First-principles data

formula; system; method; remark; result
the reaction Ir(CH2CHCH2)(CO)3* + O* → Ir(CH2CHCH)(CO)3* + OH* on Ir(211) precovered with 7.7 O per nm²; 1.82 nm² cell; rev-vdW-DF2; "this method missed its lab check on clean surfaces' barriers; an adsorbed state may be short-lived; it may split as it lands; only an estimate, as no saddle converged"; ΔE‡ from the separately adsorbed reactants 1.06 eV
reaction RuCp2* + O* → Ru(cyclo[CCHCHCHCH])(Cp)* + OH* on Ru(10-15) precovered with 8.9 O per nm²; surface cell area 1.69 nm²; optB88-vdW//rev-vdW-DF2; "the same calculation in rev-vdW-DF2 missed its lab check on clean surfaces' barriers; the layer rearranges into a higher form than its reference, and a lower one may exist; an adsorbate's ring lies on the surface, and has nearly left its metal; the layer rearranges into a lower form than its reference; the layer has a lower arrangement that the search missed; the barrier may be far too high, as the path may not begin at the reactant's lowest pose; the search may have missed a lower arrangement of the layer"; ΔE‡ from the separately adsorbed reactants 1.52 eV
the reaction RhCp(CO)2* + O* → RhCp(CO)* + CO2* on Rh(211) precovered with 7.9 O per nm²; 1.78 nm² cell; optB88-vdW//rev-vdW-DF2; "the same calculation in rev-vdW-DF2 missed its lab check on clean surfaces' barriers; the layer rearranges into a higher form than its reference, and a lower one may exist; an adsorbate's ring lies on the surface, and has nearly left its metal; the barrier may be too low, as DFT didn't follow the whole path"; ΔE‡ from the separately adsorbed reactants 1.43 eV
reaction MoO2(acac)2* + O* → MoO2(CH3C(O)CC(CH3)O)(acac)* + OH* on Mo(110) precovered with 4.6 O per nm²; 1.75 nm² cell, acac: acetylacetonate; rev-vdW-DF2; this method missed its lab check on clean surfaces' barriers; ΔE‡ from the separately adsorbed reactants 1.27 eV
elementary step *Al(CH3)3 + *WO2Cl2 → *Al(CH3)3Cl + *WO2Cl on the W(110) surface; -; RPBE//rev-vdW-DF2; "a pose with a barely broken bond is lower; close to its periodic image, so may depend on the cell's size; only an estimate, as no saddle converged; further bonds break past the saddle"; ΔE‡ from the separately adsorbed reactants 1.95 eV
Cl abstraction from ZrCl4* by adsorbed Al(N(CH3)2)2, giving Al(N(CH3)2)2Cl* and ZrCl3*, on D023-structured ZrAl3(110) with Al termination; -; RPBE//rev-vdW-DF2; -; ΔE‡ from the separately adsorbed reactants 0.98 eV
reaction Hf(CH3O)(MeCp)2(CH3)* + H* → Hf(MeCp)2(CH3)* + CH3OH* on Hf/N-terminated HfN(100); -; rev-vdW-DF2; "this method missed its lab check; the barrier may be far too high, as the path may not begin at the reactant's lowest pose"; ΔE‡ from the separately adsorbed reactants 2.64 eV
reaction Cu(dmap)2* + H* → Cu(dmap)* + Hdmap* on Al/Cu-terminated θ-CuAl2(101); Hdmap: 1-dimethylamino-2-propanol, dmap: 1-dimethylamino-2-propoxide; RPBE//rev-vdW-DF2; "a bond is so stretched that an adsorbate may be little more than its pieces; the barrier may be far too high, as the path may not begin at the reactant's lowest pose; only an estimate, as no saddle converged"; ΔE‡ from the separately adsorbed reactants 0.79 eV
reaction Ni(iPr-amd)* + H* → Ni* + HiPr-amd* on Al-terminated NiAl(100); HiPr-amd: N,N'-diisopropylacetamidine, iPr-amd: N,N'-diisopropylacetamidinate; RPBE//rev-vdW-DF2; -; ΔE‡ from the separately adsorbed reactants 1.28 eV
conversion of Ta(CH3O)3(NH)* + H* to Ta(CH3O)2(NH)* + CH3OH* on the N termination of ε-TaN(10-11); -; r²SCAN+rVV10//rev-vdW-DF2; "the same calculation in rev-vdW-DF2 missed its lab check; a lower path, on which other bonds change too, may exist; only an estimate, as no saddle converged"; ΔE‡ from the separately adsorbed reactants 2.30 eV
surface step CHCHCHCHCHO* + O* → CHCHCHCHCO* + OH* on the (111) face of platinum; -; optB88-vdW//rev-vdW-DF2; the same calculation in rev-vdW-DF2 missed its lab check; ΔE‡ from the separately adsorbed reactants 1.25 eV
the reaction H2* + Cl* → HCl* + H* on Si-terminated tetragonal MoSi2(112) precovered with 8.1 Cl per nm²; 1.24 nm² cell; optB88-vdW//rev-vdW-DF2; "the same calculation in rev-vdW-DF2 missed its lab check on clean surfaces' barriers; the surface itself rearranges; the layer rearranges into a lower form than its reference; the layer has a lower arrangement that the search missed; may include a further rebuilding of the surface"; "ΔE‡ from the separately adsorbed reactants 1.32 eV; Ea of the reverse step, with the products adsorbed apart as the reference 1.34 eV"